{"formula": "CsMg₄AsP₂", "sg": "P4/mmm, No. 123", "xc": "r2SCAN+rVV10", "electron density of states mass [m_e]": 0.36, "effective density of conduction states at 300 K [per cm³]": 5.3e+18, "distance to the next conduction band [eV]": 1.15, "hole mass [m_e]": 1.4, "hole density of states mass [m_e]": 3.4, "effective density of valence states at 300 K [per cm³]": 1.6e+20}
{"formula": "C₁₁H₁₄ClNOS", "sg": "P2₁, No. 4", "xc": "r2SCAN+rVV10", "mean Bader charge (C) [e]": 0.05, "mean Bader charge (H) [e]": 0.05, "mean Bader charge (O) [e]": -1.33, "mean Bader charge (N) [e]": -1.38, "mean Bader charge (S) [e]": 1.70, "mean Bader charge (Cl) [e]": -0.25}
{"formula": "AlB12C2", "sg": "Cm", "xc": "r²SCAN", "gap slope with pressure [meV/GPa]": -1.8, "calculated gap slope with log volume [eV]": 0.42, "calculated least direct gap slope with log volume [eV]": -0.04, "log moment slope with log volume": 0.34, "hydrostatic bulk modulus [GPa]": 230}
{"formula": "Cs2CaHgCl6", "sg": "Fm-3m", "xc": "r2SCAN+rVV10", "calculated least direct gap [eV]": 3.46, "calculated band gap with spin-orbit coupling [eV]": 3.18}